Calculated properties

the surface reaction CH2CCHCCH_ads → CHCCHCCH_ads + H_ads on single-crystal Mo(110) was studied in rev-vdW-DF2 (remark: not checked against measurements), where its energy change of the surface reaction, each species adsorbed on its own equals -0.69 eV.

CH2C(C)CH* → CH2CC* + CH* on Ru(10-11) was studied in rev-vdW-DF2 (remark: not checked against measurements), where its energy change of the surface reaction, each species adsorbed on its own equals -0.83 eV.